formula  system  method  remark  XPS chemical shift of Ru 3d5/2 from the substrate component [eV]  Ru 3d5/2 CLS in the initial-state approximation, relative to the substrate peak [eV]  final-state contribution to the Ru 3d5/2 core-level shift relative to the substrate peak [eV]
bare RuAl(110)  surface Ru atom (bonded to 6 Al and 4 Ru, and to O of the adsorbate; level with the adsorbate-free surface's top heavy atom) beside intact adsorbed Ti(OMe)4, coverage 1.00 per nm²  r2SCAN ΔSCF on r2SCAN+rVV10 geometries  its lab check passed, but had no case like this  0.18  0.27  -0.09